Calculated properties

the reaction Mo(NH2)F6* → Mo(HF)(NH)F5* on Mo/N-terminated β-Mo2N(001); rev-vdW-DF2 (remark: this method missed its lab check; only an estimate, as no saddle converged); activation barrier from the adsorbed reactant 1.14 eV
second transition state in the aqueous cleavage of the Sn-N bond of Sn(OH)3-NHSn(OH)3 (a cluster model of the oxidised surface of a nitride of Sn) by F⁻, 3 further explicit waters, etchant at 1 mol/L, a path on which the metal first binds the new group; at this point: Sn-N breaks; ωB97M-V/SMD//B3LYP-D4; Sn-N Wiberg bond order (bond to the leaving group) 0.04; intrinsic atomic orbital charge on the central Sn 1.98 e; intrinsic atomic orbital charge on the leaving N -1.01 e
surface step CoCl* + H* → Co* + HCl* on the Co/Si-terminated CoSi(100) surface; harmonic transition-state theory on optB88-vdW//rev-vdW-DF2 (remark: the same calculation in rev-vdW-DF2 missed its lab check on barriers; the saddle is mainly another motion than the bond's breaking); log10 of the forward rate constant in s⁻¹ (200 °C, per site at unit coverages) -4.9; log10 of the forward rate constant in s⁻¹ (300 °C, per site at unit coverages) -1.5; log10 of the forward rate constant in s⁻¹ (400 °C, per site at unit coverages) 0.9; log10 of the backward rate constant in s⁻¹ (300 °C, per site at unit coverages) 12.6
a-In-Ga-Zn-O (In:Ga:Zn = 5:1:6) containing an O_i defect, Fermi level at the conduction band minimum, against ½O2; r²SCAN (remark: a learned potential made the glass; not checked against measurements, and a related check on crystals missed); standard deviation over sites of the formation energy (charge 0) 0.27 eV; standard deviation over sites of the formation energy (charge -2) 0.32 eV
e + BH₃(THF) → BH₂(THF) + H⁻ (dissociative attachment, gas phase), thf: tetrahydrofuran; PBE0-D3(BJ)//ωB97X-D3(BJ) (remark: not checked against measurements); thermochemical threshold energy at 0 K 3.55 eV
antipolar Pbca-Hf₀.₅Zr₀.₅O₂ with 9.38% of the host cations replaced by cadmium and 4.69% of the oxygen sites left vacant to compensate, stress-free, one quasi-random Zr15Hf14Cd3O61 cell; r²SCAN+rVV10; volume per cation site 33.53 Å³
InGaZnO₄ in a low-density amorphous state at 5.24 g/cm³, O atom (bonded to 3 In and 1 Zn; 2.79 Å from the defect) at interstitial H (charge -1; as a hydroxyl; nearest metals Ga at 2.5 Å, In at 2.6 Å, In at 2.8 Å, In at 2.8 Å and In at 3.1 Å); HSE06 on r²SCAN geometries (remark: such values missed their lab check; a learned potential made the glass; metals trap two of the electrons, and in HSE06 such forms are almost never as stable as charge +1); quadrupole coupling C_Q of ¹⁷O 2.83 MHz
shorted ZrO₂-based FeCAP (Pca21 phase, (111) orientation) with Al(111) electrodes, 6 cation planes thick, fcc Al strained to fit the film, abrupt single-domain model, polarization counted from cubic fluorite; PBEsol on r²SCAN+rVV10 geometries (remark: not checked against measurements); out-of-plane electric field in the film (negative if it opposes the polarization) 0.7 MV/cm
CH₃CHCH₂(ads) → CH₃CHCH(ads) + H(ads) on the Mo(110) surface; rev-vdW-DF2 (remark: not checked against measurements); reaction energy (each species adsorbed separately) -0.51 eV
amorphous phase of In-Ga-Zn-O with 4:2:3 cation stoichiometry, O atom (bonded to 2 In and 1 Ga; 3.45 Å from the defect) at interstitial H (charge -1; as a hydroxyl; nearest metals Zn at 2.5 Å, In at 2.7 Å, In at 2.7 Å, In at 2.9 Å and Ga at 3.1 Å); r²SCAN (remark: such values missed their lab check; a learned potential made the glass; it may ionize in a larger cell; metals trap two of the electrons, and in HSE06 such forms are almost never as stable as charge +1); quadrupole coupling C_Q of ¹⁷O 4.91 MHz; field-gradient asymmetry η 0.29
the aqueous conversion of [Mn(C6H4O2)(H2O)4] (octahedral, sextet, ligand bound by 2 phenolic O) to [Mn(C6H4O2)(H2O)3] (trigonal bipyramidal, sextet, ligand bound by 2 phenolic O), balanced by liquid water; ligand, in any protonation state: catecholate; PBE0-D3(BJ)/SMD//B3LYP-D4 with no outer waters (remark: not checked against measurements); standard Gibbs energy change at 25 °C 0.8 kJ/mol
H atom transfer from adsorbed CH₃C(CH₂)N to the Si-terminated NiSi₂(111) surface, leaving CH₂C(CH₂)N*; optB88-vdW//rev-vdW-DF2 (remark: the same calculation in rev-vdW-DF2 missed its lab check); activation barrier from the adsorbed reactant 1.00 eV
Te-doped orthorhombic Pbcn Hf₀.₅Zr₀.₅O₂ with 12.5% of cation sites doped, stress-free, one quasi-random Hf14Zr14Te4O64 cell; r²SCAN+rVV10 (remark: not checked against measurements); energy relative to the polar Pca21 phase 84.2 meV per formula unit
wurtzite Zn0.67Mg0.33O with Ti on 2.08% of the cation sites and compensating vacancies on 2.08% of the cation sites, stress-free, one quasi-random Zn30Mg16TiO48 cell; r²SCAN+rVV10; volume per cation site 23.50 Å³; c/a ratio 1.581; mean internal parameter u 0.3897
bare (110) face of tungsten, reaction Mo(NMe2)4 → C8H23MoN4* + H* (by C-H scission; Mo(NMe2)4 = tetrakis(dimethylamido)molybdenum) at a full inhibitor layer of acetylacetone (enol) (bound by Hacac → C5H7O2* + ½ H2; 2.7 per nm²), less one molecule per cell,, 1.48 nm² cell, gas at 10 Pa; transition-state theory on optB88-vdW//r²SCAN+rVV10 (remark: not checked against measurements; an unconfirmed saddle; its electronic state is in doubt; with estimated vibrations); Arrhenius activation energy of the reaction from the adsorbed state (250 °C) 0.61 eV; log10 of the rate constant of the reaction from the adsorbed state in s⁻¹ (250 °C) 2.7
solid Sn(C9H18NO)(hmds) (C9H18NO has SMILES CC(C)(C)N=C([O-])C(C)(C)C), molecular crystal, space group P21/c, 4 formula units per primitive cell; r²SCAN-D4//rev-vdW-DF2 (remark: the same calculation in rev-vdW-DF2 missed its lab check on differences between like compounds); static sublimation energy (no vibrations) 106.6 kJ/mol; sublimation enthalpy at 298 K (estimated as the static energy minus 2RT) 101.7 kJ/mol; D4 dispersion part of the static sublimation energy 78.1 kJ/mol